Calculated properties

ScPtP in P-6m2 / r2SCAN meta-GGA / density 8.84 g/cm³ / energy above competing phases 18 meV/atom / cohesive energy 5.70 eV/atom / states at Fermi level 0.37 per eV per atom
Li4P in I4_1/amd / r2SCAN meta-GGA / density 0.95 g/cm³ / energy above competing phases 157 meV/atom / cohesive energy 2.42 eV/atom / states at Fermi level 0.13 per eV per atom